PbAl2SnO6 (space group R3), neutral point defect Vac_Sn, 40-atom cell, from the pure elements by r2SCAN -> formation energy E_f 5.10 eV
GaAl6As7 (space group Cm), neutral As vacancy (site 3 of 7), 42-atom cell, from the pure elements by PBE+D4 (remark: doubtful: it includes the strain energy of another functional's geometry) -> formation energy E_f 3.50 eV
In3Ga5N8 (space group P3m1), neutral Ga vacancy (site 1 of 5), 48-atom cell, from the pure elements by PBEsol -> formation energy E_f 7.05 eV
Mo4SSe7 (space group Pm), neutral point defect S_Se (site 4 of 7), 24-atom cell, from the pure elements by MACE-MPA-0+D3(BJ) (machine-learned potential) -> formation energy E_f -0.40 eV
Hf5CN4 (space group R-3m), neutral O interstitial, 30-atom cell, from the pure elements by TPSS (remark: doubtful: it includes the strain energy of another functional's geometry) -> formation energy E_f -0.37 eV
InB2P2As (space group I-4m2), neutral point defect Li_i, 30-atom cell, from the pure elements by SevenNet-0 (machine-learned potential) -> formation energy E_f -0.06 eV
δ3-molybdenum mononitride, neutral point defect Vac_N (site 1 of 2), 32-atom cell, N-rich by r2SCAN -> formation energy E_f 1.94 eV
Ga5Al3As8 (space group P3m1), neutral point defect Ga_Al (site 3 of 3), 48-atom cell, from the pure elements by PBE (remark: doubtful) -> formation energy E_f 0.30 eV
Si2CGe (space group Pmc2_1), neutral point defect Ge_Si (site 1 of 2), 32-atom cell, from the pure elements by SevenNet-0 (machine-learned potential) (remark: doubtful: it relaxed to a cell whose proportions differ from the given one's by over 8%) -> formation energy E_f 0.48 eV
SnSiGe2S4Se4 (space group Pm), neutral point defect Sn_S (next to 2 Ge and 1 Si), 24-atom cell, from the pure elements by PET-OMAD-S (machine-learned potential) (remark: doubtful: it includes the strain energy of another functional's geometry) -> formation energy E_f 0.40 eV
Zn2SeTe (space group P3m1), neutral point defect Vac_Te (site 1 of 3), 36-atom cell, from the pure elements by PBE -> formation energy E_f 2.82 eV
GaAl2As3 (space group P3m1), neutral point defect Ga_i, 24-atom cell, from the pure elements by PBEsol (remark: doubtful) -> formation energy E_f 2.51 eV
CrFeCoSi (space group F-43m), neutral Co vacancy, 32-atom cell, from the pure elements by PW91 (remark: doubtful: it includes the strain energy of another functional's geometry) -> formation energy E_f 1.14 eV
Sb6SeTe8 (space group Cm), neutral point defect Se_Sb (site 2 of 4), 30-atom cell, from the pure elements by PBEsol+D3(BJ) (remark: doubtful: it includes the strain energy of another functional's geometry) -> formation energy E_f 1.35 eV
graphite (carbon) (space group P6_3/mmc), neutral point defect F_i, 36-atom cell, from the pure elements by r2SCAN (remark: doubtful: it includes the strain energy of another functional's geometry) -> formation energy E_f 0.51 eV
Mg5ZnO6 (space group C2/m), neutral point defect Vac_Mg (site 1 of 3), 24-atom cell, from the pure elements by r2SCAN -> formation energy E_f 8.87 eV
LaYCu2Sb4 (space group P4mm), neutral point defect B_i, 32-atom cell, from the pure elements by SevenNet-l3i5 (machine-learned potential) -> formation energy E_f 2.16 eV
NaBiTi2O6 (space group R3), neutral Ti vacancy (6-fold site), 30-atom cell, from the pure elements by PBEsol (remark: doubtful: it includes the strain energy of another functional's geometry) -> formation energy E_f 13.12 eV
Cu2O (space group Pn-3m), neutral F interstitial, 24-atom cell, O-rich by PBEsol -> formation energy E_f -1.74 eV
rock salt scandium mononitride, neutral point defect H_i, 32-atom cell, Sc-rich by LDA (remark: doubtful: it includes the strain energy of another functional's geometry) -> formation energy E_f 0.42 eV
sodium ferrite (space group C2/m), neutral point defect Vac_Fe, 32-atom cell, from the pure elements by PBEsol (remark: doubtful) -> formation energy E_f 1.79 eV
TaNbN (space group P31m), neutral Ta vacancy, 27-atom cell, from the pure elements by r2SCAN -> formation energy E_f 2.81 eV
CsK3IBr3 (space group Pm-3m), neutral point defect Vac_K, 32-atom cell, from the pure elements by PBEsol -> formation energy E_f 4.48 eV
WMoSeTe3 (space group P3m1), neutral Se-on-Te antisite (site 2 of 3), 24-atom cell, from the pure elements by LDA (remark: doubtful: it includes the strain energy of another functional's geometry) -> formation energy E_f -0.50 eV